According to mBEEF, iodine on the tellurium site in hexagonal Sc6CuTe2 (P-62m, hexagonal) (substituted fraction x = 1/6) has a density of states N(E) averaged over approximately EF ± 0.4 eV of 0.968 states/eV per atom.

According to HSE06, a neutral silver vacancy in trigonal Ba2SrAg6 (P-31m, trigonal) (27-atom supercell, referenced to the pure elements) (remark: doubtful: it includes the strain energy of another functional's geometry) has an E_form of 0.54 eV.

According to HISS, a (101)-oriented tetragonal Nb2Co2In surface (P4/mbm, tetragonal) (film 7.0 angstroms in thickness) has an electron work function of 3.62 eV.

At the PBEsol level, tetragonal AgCu5 (P4/mmm, tetragonal) shows a density of states N(E) averaged over approximately EF ± 0.4 eV of 0.306 states/eV per atom, a Voigt–Reuss–Hill shear modulus of 46.55 GPa, an E_VRH of 127.0 GPa, a stiffness matrix element C11 of 220.3 GPa, a stiffness matrix element C12 of 101.1 GPa and a stiffness matrix element C13 of 147.3 GPa.

At the r2SCAN level, a (111) film of Ti6Al2C (about 14 Å thick (on the ordered crystal's own axes), with Ga for the outermost Al) (remark: doubtful) shows an electron work function of 4.12 eV.

At the PBEsol+SOC level, a (001)-oriented orthorhombic InCrO3 surface (Pnma, orthorhombic) (film 7.7 angstroms in thickness) (remark: not the ground state) shows a largest local spin magnetic moment μ_spin of 2.757 Bohr magnetons and a maximum on-site orbital magnetic moment (absolute value) of 0.040 Bohr magnetons.

At the TM level, Sc substituting for Ti in ZrTiSe4 (P2/m) (1 in 4) shows a density of states N(E) averaged over approximately EF ± 0.4 eV of 0.209 states/eV per atom.

According to RPA@PBEsol, orthorhombic TaTiCo6 (Cmmm, orthorhombic) (remark: doubtful: it includes the strain energy of another functional's geometry) has a ΔH_mix relative to TiCo3 (I4/mmm) and TaCo3 (I4/mmm) of -26.55 meV per atom.

According to LDA, hafnium on the zirconium site (14-fold site) in orthorhombic Zr5Si3 (Fmmm, orthorhombic) (substituted fraction x = 1/20) (remark: doubtful: it includes the strain energy of another functional's geometry) has a substitution energy of 0.13 eV.

According to HSE06, a (110)-oriented tetragonal Ta2Nb2Mn surface (I4/mmm, tetragonal) (film 8.9 angstroms in thickness) has a density of states N(E) averaged over approximately EF ± 0.2 eV of 0.801 states/eV per atom.

According to LDA, the (100) surface of SrAg2Te2 (I4/mmm) (8.4 Å film) has a calculated electronic band gap of 0.26 eV.

At the r2SCAN level, a film with its surfaces parallel to the (11-20) planes of BaAlSnH (thickness t ≈ 11 Å (ordered-cell indices), I substitution at the outermost H sites) shows a calculated minimum direct band gap of 0.700 eV.

According to LAK, CsKO8BrCl (R3m) has an electron effective mass of 0.92 m_e.

According to HSE06, a neutral Zr vacancy (6-fold site) in Zr3Pd4Ge2Si2 (C2/m) (33-atom cell, from the pure elements) (remark: doubtful: it includes the strain energy of another functional's geometry) has an E_form of 3.13 eV.

At the HSE06 level, a (110)-oriented tetragonal Ti2Ag5 surface (I4/mmm, tetragonal) (film 10.2 angstroms in thickness) shows a density of states N(E) averaged over approximately EF ± 0.2 eV of 0.505 states/eV per atom.

According to LDA, monoclinic Sn4S5SeTe2 (Pm, monoclinic) has a density of states N(E) averaged over approximately EF ± 0.4 eV of 0.240 states/eV per atom.

At the PET-OMat-S+D3(BJ) (machine-learned potential) level, a neutral Al vacancy (site 3 of 3) in ScGa3Al3N7 (Cm) (42-atom cell, from the pure elements) shows an E_form of 9.49 eV.

At the PBEsol+DMFT level, a (110)-oriented cubic WCr3 surface (Fm-3m, cubic) (film 8.2 angstroms in thickness) shows a calculated electronic band gap of 0.00 eV.

At the OFR2 level, neutral antisite cobalt on the gallium sublattice in L21 HfCo2Ga (32-site supercell) shows a density of states N(E) averaged over approximately EF ± 0.4 eV of 0.505 states/eV per atom, a spin polarisation of the electronic states near the Fermi level of 38.16 %, a net magnetic moment of the simulation cell (spin only) of 11.07 Bohr magnetons and a largest local spin magnetic moment μ_spin of 1.789 Bohr magnetons.

At the r2SCAN+D3(BJ) level, an atomically thin sheet of alpha-SnO (1 ML) shows an average nearest-neighbour interatomic distance of 2.222 angstrom, a vertical distance between the top and bottom atoms of 2.360 angstrom and an a-axis length of 3.767 angstrom.

According to HSE06, a (11-20)-oriented rhombohedral Zr4C3P surface (R-3m, rhombohedral) (film 5.1 angstroms in thickness) has a calculated electronic band gap of 0.00 eV.

According to N12, triclinic US2O9 (P-1, triclinic) (remark: doubtful: it includes the strain energy of another functional's geometry) has a ΔEf of -1.86 eV per atom.

According to PBEsol, a neutral yttrium vacancy in rhombohedral YSc3Ni4 (R-3m, rhombohedral) (32-atom supercell, referenced to the pure elements) has an E_form of 2.98 eV.

According to vdW-DF-C09, rhombohedral Ca4Tl4S4BrCl3 (R3m, rhombohedral) (remark: doubtful: it includes the strain energy of another functional's geometry) has a ΔH_mix relative to CaTlSCl (R3m) and CaTlSBr (R3m) of 0.899 meV per atom.